First-principles data

According to r²SCAN, tetragonal TiFeNi₂ (space group P4/mmm, #123) has an ε″ (interband, 0.5 eV) of 24, an ε″ (interband, 0.75 eV) of 31, an ε″ (interband, 1 eV) of 28, an ε″ (interband, 1.25 eV) of 32, an ε″ (interband, 1.5 eV) of 41 and an ε″ (interband, 2 eV) of 43.
According to r²SCAN, monoclinic (N₂H₆)Br₂·2H₂O (space group P2₁/c, #14) has a r2SCAN band gap without spin-orbit coupling of 5.14 eV.
At the r²SCAN level, tetragonal CrPt₅Sb (space group P4/mmm, #123) shows a Sb NQCC (absolute value) of 57.0 MHz and a highest nuclear quadrupole resonance frequency of antimony of 17.1 MHz.
At the r²SCAN+rVV10 level, BaAu2Sb2 (space group P4/nmm) shows a CIELAB lightness L* of 75, an a* of 0.00, a yellowness (b*) of 1 and a metric chroma C*_ab of 1.